r²SCAN molecular dynamics run on bare p(2×2) buckled-dimer (100) surface of germanium modified by adding 3.1 HF per square nanometer, recoil ejection of GeF from the surface, GeF with 3 Ge-Ge bonds to the surface given a translational kick straight out along the normal, its Ge starting 1.66 Å under the highest atom, in a 1.28 nm² cell at 0 K (remark: this method missed its lab check on differences between elements' cohesive energies; a weaker kick sends it skimming sideways, and might free it in the end; the threshold for a recoil of one of its atoms alone could be quite different) finished: recoil ejection threshold = 6.59 eV, recoil threshold in units of the frozen-atom removal energy = 1.30